Computed values

Formula & Symmetry & Case & Method & Remark & top zone-centre optical mode [cm⁻¹] \\
\hline
Mn$_2$W & Fd-3m & - & DFT (PBEsol) & without LO-TO splitting & 324 \\
Al$_3$GaAsSb$_3$ & Amm2 & under 4 GPa & DFT (PBEsol) & without LO-TO splitting & 367 \\
Mo$_2$SnS$_5$Se & Cm & -3% biaxial strain parallel to (001) & rVV10 & without LO-TO splitting & 433 \\
LaRa$_2$SbO$_6$ & R-3 & - & PET-MAD-S 1.6 (machine-learned potential) & without LO-TO splitting & 674 \\
SrZnAsF & P4/nmm & on the lattice of BaZnAsF & DFT-LDA & without LO-TO splitting & 261 \\
AgZn2InSe4 & I-42m & -1.5% biaxial strain in the (001) plane & PET-OMat-S+D3(BJ) (machine-learned potential) & without LO-TO splitting & 223 \\
InCdPSe & R3m & - & PET-OMAD-S (machine-learned potential) & without LO-TO splitting & 301 \\
Cu$_2$BaSiS$_4$ & I-42m & - & DFT (PBEsol) & without LO-TO splitting & 511 \\